DFT results

When BiTlSeTe (No. 160) is calculated with PBE+D3(BJ) (remark: doubtful: it includes the strain energy of another functional's geometry), the formation energy is -0.35 eV/atom.